U3Si (I4/mcm) by MS-PBEl → formation enthalpy -0.16 eV per atom [experiment: formation enthalpy -22 kcal/mol, or -0.239 eV/atom (298 K)]
Cu1 Lu3 Se7 Sn1 (P6$_{3}$, No. 173) by r2SCAN meta-GGA → formation enthalpy -1.38 eV per atom
Ru2CoPt4Ag (P4/mmm) by DFT (PBEsol) → formation enthalpy 0.16 eV per atom
Ca1 Pt2 Sn1 Zn1 (P4/nmm, No. 129) by AM05 → formation enthalpy -0.65 eV per atom
Co5 Mo1 (Cmmm, No. 65) by PET-OMat-S (machine-learned potential) → formation enthalpy 0.05 eV per atom
Co1 Cu4 Ru3 (P4mm, No. 99) by DFT (PBEsol) → formation enthalpy 0.16 eV per atom
Cd6 S3 Se1 Te2 (Cm, No. 8) by DFT-LDA (remark: doubtful: it includes the strain energy of another functional's geometry) → formation enthalpy -0.50 eV per atom
Al1 Au1 Si2 V4 (P-6m2, No. 187) by AM05 (remark: doubtful: it includes the strain energy of another functional's geometry) → formation enthalpy 0.13 eV per atom
InSnTe2 (P4/mmm) by DFT-LDA (remark: doubtful: it includes the strain energy of another functional's geometry) → formation enthalpy -0.26 eV per atom
Rb3SbTe4 (I-43m) by r2SCAN meta-GGA → formation enthalpy -0.83 eV per atom
Ag1 Au1 Ce1 Ga2 (P4/nmm, No. 129) by SevenNet-0 (machine-learned potential) → formation enthalpy -0.44 eV per atom
Pb3 Se3 Te4 Zn4 (R3m, No. 160) by vdW-DF-C09 (remark: doubtful: it includes the strain energy of another functional's geometry) → formation enthalpy -0.26 eV per atom